Calculated properties

- L12 VPd3: r²SCAN net moment 0.00 μB per atom
- β-GaSe (P63/mmc): the study of doping limits (r2SCAN+rVV10, against HSE06's band edges) p-type doping limit above the valence-band top -0.80 eV
- orthorhombic dicalcium silicide: r2SCAN+rVV10 bulk modulus 40 GPa
- BiSb3Te6 (R3m), temperature: 300, bands: hse06, doping: 19: Boltzmann transport at a constant relaxation time (r2SCAN's bands fitted to HSE06's, with spin-orbit coupling) Seebeck coefficient with 10¹⁹ electrons per cm³ at 300 K from the bands alone -143 μV/K, conductivity mass with 10¹⁹ electrons per cm³ at 300 K 0.24 mₑ, complexity factor with 10¹⁹ electrons per cm³ at 300 K 1.2, peak power factor with electrons at 300 K for 10 fs 2.4 μW/(cm K²), peak power factor with electrons at 300 K for 10 fs along the best axis 3.5 μW/(cm K²), ratio of the best axis's peak power factor with electrons at 300 K to the worst axis's at that doping 17.7
- Fe5B6 (Cmmm): r²SCAN bulk modulus 237 GPa
- BaBiSb (P21/m): r²SCAN plasmonic quality −ε1/ε2 at 1550 nm 0.00, reflectance at 1550 nm 49 %, contrast of the reflectance between polarisations at 1550 nm 10 points
- NaGaSi2O6 (C2/c): r²SCAN net moment 0.00 μB per atom
- CuGaCl4 (P-42c): r²SCAN calculated Kane energy of the transition across the least direct gap 0.79 eV